First-principles data

| Compound | Symmetry | System | Theory | Result |
|---|---|---|---|---|
| HfTi2N2 | Immm | - | PBEsol | lowest zone-center optical phonon frequency (negative if imaginary) 158.7 cm^-1 |
| Mg₂SeTe | R3m, no. 160 | -3.6% (0001) biaxial strain | HSE12 | calculated E_g (direct) 2.703 eV; strain energy 19.96 meV per atom; mean biaxial stress (tension positive) -3.075 GPa |